According to r²SCAN, tungsten diffusion via vacancies in zirconium mononitride [Fm-3m] (on Zr's site, paired with a vacancy of Zr, rich limits set by the pure elements or spontaneous vacancies, ignoring other compounds) (remark: this method missed its lab check; diffusion in real samples may be far faster) has a Zr-rich activation energy for diffusion via equilibrium vacancies of 5.87 eV and a N-rich activation energy for diffusion via equilibrium vacancies of 3.65 eV.
According to r²SCAN with HSE06 band edges, Hf on Ti's site in tetragonal BaTiO3 [P4mm] (remark: the perfect host is probably unstable at 0 K) has an only stable charge state of 0.00 e.
At the optB88-vdW level, HF on the bare (001) surface of TiSi₂ in the C54 structure (coverage 0.64 per nm², intact) (remark: not checked against measurements; the thin slab distorts; the surface is metastable, as it has a lower form) shows an E_ad (negative values indicate attraction to the surface) of -0.71 eV.
At the optB88-vdW//r²SCAN+rVV10 level, the reaction O-[C3H9Si]* + Ta(NMe2)5 → O-Ta(NMe2)4* + [C3H9Si]NMe2 (Ta(NMe2)5 = pentakis(dimethylamido)tantalum) at a full inhibitor layer of (dimethylamino)trimethylsilane (bound by SiMe3(NMe2) + H* → SiC3H9* + C2H7N; 0.7 per nm²) on methylated amorphous SiO₂ with 2.8 Si-CH₃/nm² and 1.4 OH/nm² (model of SiOCH) (1.45 nm² cell) (remark: not checked against measurements; one patch of a glass that a learned potential made; the separated products may be too high; the slab may have a lower form) shows a net reaction energy with reactants and products at infinite separation of -0.57 eV.